Simulation summary

Co2AgCu (P4mm, tetragonal); PET-OMat-S (machine-learned potential); compression modulus 136 GPa